Simulation summary

At the DFT (r2SCAN) level, V$_\text{Se}^{×}$ in Sr$_{4}$Bi$_{2}$Se (space group No. 55) shows a ΔM$_{tot}$ per vacancy of 0.00 μB.
At the DFT (r2SCAN) level, V$_\text{In}^{×}$ in Zr$_{4}$RhIn (space group No. 123) shows a ΔM$_{tot}$ per vacancy of 3 μB.
According to DFT (r2SCAN), V$_\text{In}^{×}$ in Hf$_{5}$TaPt$_{6}$In$_{4}$Sb$_{2}$ (space group No. 5) has a ΔM$_{tot}$ per vacancy of 0.00 μB.
At the DFT (r2SCAN) level, a neutral N vacancy in Ti4CN3 (space group Pm-3m) shows a ΔM$_{tot}$ per vacancy of 0.00 μB.